Formula	Space group	System	Functional	Remark	Result
GaAlN2	P3m1	-1% biaxial strain in the (0001) plane	GW (G0W0@PBE)	-	calculated smallest direct gap 4.362 eV
ordered Zr0.5Ti0.5N	P4/mmm, no. 123	-	PET-OMat-S (machine-learned potential)	without LO-TO splitting	highest zone-center phonon frequency 537 cm⁻¹
VW2	Fmmm, no. 69	(001) in-plane biaxial strain of +1.6%, no out-of-plane cell relaxation	RPBE	-	density of states within about 0.2 eV of the Fermi level 0.617 states/eV per atom; mean Fermi velocity 5.500 10⁵ m/s; energy relative to the unstrained cell 13.47 meV/atom; mean in-plane stress, positive in tension 8.611 GPa
Ti5V3Si8	Cmmm, no. 65	-	PBEsol	-	lowest optical phonon at the zone centre (negative if imaginary) 89.74 cm⁻¹
Ga2AlPAs2	Imm2, no. 44	-	GW (G0W0@PBEsol)	-	calculated smallest direct gap 1.893 eV
MgZn2O3	P3m1, no. 156	17% unlike-species pairs, P3m1 ordering	PBEsol	-	energy relative to the P63mc order 2.269 meV/atom
GaAl2N3	P3m1	+1.5% biaxial strain in the (10-10) plane, other dimensions held	PBEsol	-	mean electron effective mass 0.23 electron masses
CoNiRuSi6	Imm2, no. 44	-	PET-OMat-S (machine-learned potential)	-	volume 14 Å³ per atom
Hf2ZrTiO8	I-42m, no. 121	+1.6% [100] uniaxial strain, lateral dimensions fixed	PBE	-	energy relative to the unstrained cell 2.395 meV/atom; uniaxial stress, positive in tension 4.713 GPa
MoReSe4	P-6m2	at 4.5 GPa	r²SCAN+D3(BJ)	-	change in volume -8.085 %
Ga7AlSb8	Pmm2	-1.6% biaxial strain in the (001) plane	PBEsol	-	lattice constant a 4.265 Å; lattice constant b 8.531 Å; lattice constant c 12.38 Å; density 5.492 g/cm³; mean distance to the nearest neighbour 2.632 Å; shortest distance from Sb to its first shell of neighbours 2.629 Å
ordered Mg0.5Zn0.5O	P3m1, no. 156	(0001) in-plane biaxial strain of +2%, no out-of-plane cell relaxation	rigid-ion Morse (force field)	without LO-TO splitting	highest zone-center phonon frequency 605 cm⁻¹
rock salt silver(I) chloride	Fm-3m, no. 225	(111)-plane biaxial strain: +2.4%	GFN1-xTB (tight binding)	-	energy relative to the unstrained cell 1.227 meV/atom; mean in-plane stress, positive in tension 0.393 GPa
Cd5Hg2SeTe6	Imm2, no. 44	(001)-plane biaxial strain: +1%	PBE	doubtful: the gap is so narrow that the bands may be crossed or inverted	calculated band gap 0.1 eV
GaB7N8	Imm2, no. 44	at p = 1.5 GPa	r²SCAN+D3(BJ)	-	volume 9 Å³ per atom
TiZnTe4	P2/m, no. 10	-	SevenNet-0 (machine-learned potential)	doubtful: it includes the strain energy of another functional's geometry	formation energy -0.5 eV per atom
InScNP	P3m1, no. 156	(0001)-plane biaxial strain: +0.75%	PBE	without LO-TO splitting	highest zone-center phonon frequency 458 cm⁻¹
SrAl2ZrO6	R32, no. 155	at p = 4.5 GPa	PBEsol	-	calculated band gap 3.6 eV
Cd2PI	R3m	+3% uniaxial strain along [1-100]	LDA	-	calculated band gap 0.0 eV
BaBiO2I	Cmcm, no. 63	-	PBE+D4	-	formation energy -2.0 eV per atom
Ge3Si3N8	P-6	-	PBEsol	doubtful	hole mass (harmonic mean over directions) 4.592 m_e
InGaAl2P4	Cm, no. 8	(001)-plane biaxial strain: -4.5%	PBEsol	-	longest distance from Ga to its first shell of neighbours 2.375 Å; strain normal to the (001) plane 3.966 %
ordered Sb2Se0.5Te2.5	R-3m, no. 166	(001) in-plane biaxial strain of -2.25%, no out-of-plane cell relaxation	LDA	-	energy relative to the unstrained cell 11.37 meV/atom; mean in-plane stress, positive in tension -2.767 GPa
WSeTe	-	sheet, +3% biaxial strain in its plane	PBE	doubtful	ionization potential 4.6 eV
cubic perovskite CaMoO3	Pm-3m, no. 221	at p = 3 GPa	PBE	-	lowest optical phonon at the zone centre (negative if imaginary) -56.70 cm⁻¹
ordered HgS0.5Te0.5	P4/mmm, no. 123	-	PBEsol+U	-	density of states within about 0.2 eV of the Fermi level 0.477 states/eV per atom; mean Fermi velocity 6.797 10⁵ m/s
LiBiO2	R-3m, no. 166	-	r2SCAN	-	density 7.662 g/cm³; mean distance to the nearest neighbour 2.369 Å; lattice constant a 3.447 Å; lattice constant c 15.67 Å; mean distance from the Li site to its 6 nearest neighbours 2.358 Å
ordered Si0.5Ge0.5	R-3m, no. 166	-	GFN1-xTB (tight binding)	-	volume 23 Å³ per atom
AgCuHgI4	P222, no. 16	-	PBE	-	hole mass (harmonic mean over directions) 0.541 m_e
NbWMoSi6	Fmm2	-	PET-MAD-S 1.6 (machine-learned potential)	-	volume 14 Å³ per atom
Cs2TeCl3I3	R3m, no. 160	-	LDA	-	mean electron effective mass 0.48 electron masses
Al2AsN	Cm	+1% biaxial strain in the (010) plane	r2SCAN	-	longest distance from N to its first shell of neighbours 2.075 Å; strain normal to the (010) plane -0.619 %